Simulation summary

At the hybrid DFT (HSE06) level, B4 Cu1 Ti3 [Pmmm, No. 47] shows a calculated bandgap energy of 0.00 eV.
At the optPBE-vdW level, TaWN [P4/nmm] shows a cell volume per atom of 12.7 Å³/atom.